{"formula": "CH8N4O4S", "sg": "P-1", "xc": "r²SCAN+rVV10", "elastic constant (C11) [GPa]": 43.5, "elastic constant (C12) [GPa]": 36.3, "elastic constant (C13) [GPa]": 9.7, "elastic constant (C22) [GPa]": 60.4, "elastic constant (C23) [GPa]": 11.6, "elastic constant (C33) [GPa]": 28.7}
{"formula": "ZrPt3Zn2", "sg": "P-3m1", "xc": "DFT (r2SCAN)", "electrons per atom (filled shells, Zr 4d)": 3.0, "band centre from the Fermi level (filled shells, Zr 4d) [eV]": -3.31, "electrons per atom (filled shells, Pt 5d)": 9.2, "band centre from the Fermi level (filled shells, Pt 5d) [eV]": -3.62, "electrons per atom (filled shells, Zn 3d)": 10, "band centre from the Fermi level (filled shells, Zn 3d) [eV]": -7.50}
{"formula": "Y5SbSe5", "sg": "C2/m", "xc": "hybrid DFT (HSE06)", "theoretical band gap with spin-orbit coupling [eV]": 0.00}
{"formula": "CaRhGa4", "sg": "Pmma", "xc": "DFT (r2SCAN)", "mean Bader charge (Ca) [e]": 1.36, "mean Bader charge (Rh) [e]": -1.15, "mean Bader charge (Ga) [e]": -0.05}
{"formula": "Nb2V", "sg": "I4/mmm", "xc": "DFT (r2SCAN)", "elastic constant (C11) [GPa]": 217, "elastic constant (C12) [GPa]": 113, "elastic constant (C13) [GPa]": 119, "elastic constant (C33) [GPa]": 243, "elastic constant (C44) [GPa]": 20.6, "elastic constant (C66) [GPa]": 28.6}
{"formula": "Y6PtP2Se3", "sg": "C2/m", "xc": "DFT (r2SCAN)", "nearest neighbours (Y–P) [Å]": 2.78, "nearest neighbours (Y–Pt) [Å]": 2.79, "nearest neighbours (Y–Se) [Å]": 2.89}
{"formula": "Ba3SrMg2Te2O12", "sg": "R3m", "xc": "DFT (r2SCAN)", "energy above hull [meV/atom]": 5, "cohesive energy [eV/atom]": 5.02, "density [g/cm³]": 6.25, "formation energy with spin-orbit coupling [eV/atom]": -2.515}
{"formula": "HfTi4Mn5", "sg": "P4/mmm", "xc": "DFT (r2SCAN)", "unscreened plasma energy of free electrons [eV]": 4.34, "least unscreened plasma energy over polarisations [eV]": 2.38, "lowest plasmon [eV]": 9.68, "sunlight absorbed by an opaque piece [%]": 43, "daylight through a 10 nm film [%]": 34, "width of hyperbolic range [eV]": 0.00}
{"formula": "SrLaPt2P2", "sg": "P-3m1", "xc": "DFT (r2SCAN)", "elastic constant (C11) [GPa]": 205, "elastic constant (C12) [GPa]": 108, "elastic constant (C13) [GPa]": 51.0, "elastic constant (C33) [GPa]": 142, "elastic constant (C44) [GPa]": 40.4, "elastic constant (C14) [GPa]": -4.8}
{"formula": "LaGa2Ge", "sg": "P4/mmm", "xc": "DFT (r2SCAN)", "reflectance (450 nm) [%]": 72, "reflectance (550 nm) [%]": 75, "reflectance (633 nm) [%]": 72, "reflectance (650 nm) [%]": 71}
{"formula": "SrPd5Ge2", "sg": "Immm", "xc": "DFT (r2SCAN)", "energy of formation [eV/atom]": -0.63}
{"formula": "Zr2NbTe4", "sg": "C2/m", "xc": "r²SCAN+rVV10", "electrons per atom (filled shells, Zr 4d)": 3.1, "band centre from the Fermi level (filled shells, Zr 4d) [eV]": -2.54, "electrons per atom (filled shells, Nb 4d)": 4.4, "band centre from the Fermi level (filled shells, Nb 4d) [eV]": -2.23, "electrons per atom (filled shells, Te 5s)": 1.7, "band centre from the Fermi level (filled shells, Te 5s) [eV]": -11.91}